First-principles data

We ran PET-OMat-S (machine-learned potential) on SrPdTl (space group P-62m) and found that its formation energy is -0.55 eV/atom.
We ran HSE06 hybrid DFT on intermetallic Zr2PdMn3Al2 (space group P3m1, No. 156) and found that its formation energy is -0.28 eV/atom.